First-principles data

When Sc2SbO2(101) surface [#139] is calculated with DFT (r2SCAN), the surface energy is 0.7 J/m2.
When the (100) surface of PtSnO4 [P2/c] is calculated with DFT (r2SCAN), the surface energy is 1.8 J/m2.
When ZnBeSeS(01-18) surface [#160] is calculated with r²SCAN+rVV10, the surface energy is 0.7 J/m2.
We ran DFT (r2SCAN) on InGa2AlBi2Sb2(11-20) surface [#160] and found that its surface energy is 0.5 J/m2.
We ran DFT (r2SCAN) on the (0001) surface of Cr3Tc2C4 [R3m] (no spin) and found that its surface energy is 2.8 J/m2.
When PbSc3Te6(11-26) surface [#148] is calculated with DFT (r2SCAN), the surface energy is 0.3 J/m2.
We ran DFT (r2SCAN) on Cu6ZnAl(331) surface [#225] and found that its surface energy is 1.7 J/m2.
When GeTe2(100) surface [#43] is calculated with DFT (r2SCAN), the surface energy is 0.2 J/m2.